Calculated properties

MACE-MPA-0 (machine-learned potential) predicts that SrCo2GeP (space group I4mm) has an elastic constant C44 of 41.10 GPa, a Poisson's ratio (Hill average) of 0.273, a longitudinal speed of sound in a polycrystal of 4.541 km/s, a transverse speed of sound in a polycrystal of 2.538 km/s and an elastic Debye temperature of 323.9 K.
PET-OMat-S (machine-learned potential) gives Zn3InAlSeS5 (space group R3) an elastic constant C44 of 17.51 GPa, a highest zone-centre vibration of the computed cell of 419.0 cm⁻¹, an energy of mixing from Zn3InAlSe6 and Zn3InAlS6 in the R3 structure of 1.674 meV/atom, a Poisson's ratio (Hill average) of 0.306, a longitudinal speed of sound in a polycrystal of 4.236 km/s and a transverse speed of sound in a polycrystal of 2.239 km/s.
AM05 predicts that RbAgSi2 (space group P4/mmm) has an elastic constant C44 of -0.48 GPa.
PBEsol predicts that Hf3TiRh4Sb4 (space group P-43m) has an elastic constant C44 of 70.98 GPa, a Poisson's ratio (Hill average) of 0.312, a longitudinal speed of sound in a polycrystal of 4.867 km/s, a transverse speed of sound in a polycrystal of 2.545 km/s and an elastic Debye temperature of 313.4 K.
MACE-MPA-0 (machine-learned potential) predicts that Zr6CoSe2 (space group P-62m) has an elastic constant C44 of 67.71 GPa, a Poisson's ratio (Hill average) of 0.330, a longitudinal speed of sound in a polycrystal of 5.437 km/s, a transverse speed of sound in a polycrystal of 2.742 km/s and an elastic Debye temperature of 341.4 K.
SevenNet-0 (machine-learned potential) predicts that AgZn2AlO4 (space group I-42m) has an elastic constant C44 of 43.33 GPa, a Poisson's ratio (Hill average) of 0.377, a longitudinal speed of sound in a polycrystal of 5.498 km/s, a transverse speed of sound in a polycrystal of 2.446 km/s and an elastic Debye temperature of 351.9 K.
HSE06 predicts that TaFeCoPb (space group F-43m) has an elastic constant C44 of 86.32 GPa, a largest spin moment on one atom of 2.290 μB, a Poisson's ratio (Hill average) of 0.263, a longitudinal speed of sound in a polycrystal of 3.945 km/s, a transverse speed of sound in a polycrystal of 2.237 km/s and an elastic Debye temperature of 296.8 K.
PET-OMAD-S (machine-learned potential) gives CdMg4SSe4 (space group I-4m2) an elastic constant C44 of 19.07 GPa, a Poisson's ratio (Hill average) of 0.373, a longitudinal speed of sound in a polycrystal of 4.293 km/s, a transverse speed of sound in a polycrystal of 1.934 km/s and an elastic Debye temperature of 219.9 K.